Calculations on Th3P4-type Nd<sub>3</sub>Se<sub>4</sub>(110) surface with r2SCAN+rVV10 yield a surface energy per unit area of 0.89 J m-2.

Calculations on monoclinic Ca<sub>3</sub>SnSi<sub>2</sub>O<sub>9</sub>(10-1) surface (P2<sub>1</sub>/c) with r²SCAN yield a surface energy per unit area of 1.12 J m-2.